monoclinic MgV3O8 in P21/c, no. 14
functional: r2SCAN+U shifted to the HSE06 gap
direct absorption onset at α = 1 μm⁻¹: 3.01 eV
calculated blueshift of the absorption onset from the bandgap: 0.07 eV
direct absorption onset at α = 10 μm⁻¹: 4.64 eV
optical absorption coefficient for vertical transitions at a wavelength of 589 nm: 0.00 per μm
limiting efficiency of a 0.5-micrometre-thick solar cell based on the direct absorption spectrum: 4.4 %